Simulation summary

compound & space group & functional & calculated energy band gap [eV] \\
\hline
NbB3 & C2/c & hybrid DFT (HSE06) & 0.0 \\
NaNbO2 & P6_3/mmc & hybrid DFT (HSE06) & 2.3 \\
RbSrCl3 & R-3 & hybrid DFT (HSE06) & 6.6 \\
Ca9Cu2Zn4O14 & C2/m & hybrid DFT (HSE06) & 3.5 \\